Simulation summary

At the r²SCAN ΔSCF on r²SCAN+rVV10 geometries level, a C atom (in C7H11HfO2; bonded to 3 H and O) of the adsorbed product of the step O-Hf(MeCp)2(OMe)* + H2O → O-Hf(MeCp)(OH)(OMe)* + MeCpH (earlier: Hf(MeCp)2Me(OMe) binds at O-H and loses Me as CH4) on low-cristobalite SiO2 (101) facet terminated by single silanols at 4.9/nm² (adsorbed at an areal density of 0.61/nm²) (remark: not checked against measurements; the product may have lower forms) shows a core-level C 1s binding-energy shift (relative to C bonded to 3 H and O in gaseous Hf(MeCp)2Me(OMe)) of 0.28 eV, an initial-state part of the C 1s shift (relative to C bonded to 3 H and O in gaseous Hf(MeCp)2Me(OMe)) of 0.72 eV and a final-state (screening) part of the C 1s shift (relative to C bonded to 3 H and O in gaseous Hf(MeCp)2Me(OMe)) of -0.44 eV.